Ni2In3, film, in (0001) orientation,, approximately 10 Å thick, with Al on the outermost In sites by vdW-DF → average DOS within approximately ±0.2 eV of the Fermi level 0.345 states/eV per atom
Fe3Ga, film, in (110) orientation,, thickness: approx. 8 Å by DFT-PBEsol → average DOS within approximately ±0.2 eV of the Fermi level 0.948 states/eV per atom, electron spin polarization in an energy window around EF -40.22 %, largest local magnetic moment (spin contribution) 2.466 μB
ordered Hf0.5Zr0.5S1.5Te0.5 (Cm) by DFT-PBE (remark: doubtful) → average DOS within approximately ±0.2 eV of the Fermi level 0.105 states/eV per atom
TiNbSi2(100) slab (Immm), 5.4 Å thick film by PW91 → average DOS within approximately ±0.2 eV of the Fermi level 0.910 states/eV per atom
AuCuSn8(100) slab (C222), 13.3 Å thick film by revPBE (remark: doubtful) → average DOS within approximately ±0.2 eV of the Fermi level 0.458 states/eV per atom
CrB-type CaSi(100) slab (Cmcm), 9.0 Å thick film by DFT-r2SCAN → average DOS within approximately ±0.2 eV of the Fermi level 0.483 states/eV per atom
Ta2V3CN4(110) slab (I4/mmm), 8.4 Å thick film by DFT-PBEsol → average DOS within approximately ±0.2 eV of the Fermi level 0.598 states/eV per atom
TaN (P63/mmc) by DFT-PBEsol → average DOS within approximately ±0.2 eV of the Fermi level 0.170 states/eV per atom, mean Fermi velocity ⟨vF⟩ 4.371 10⁵ m/s